First-principles data

* MgSb2 (I4_122): r2SCAN density 4.74 g/cm³, energy above competing phases 28 meV/atom, cohesive energy 2.53 eV/atom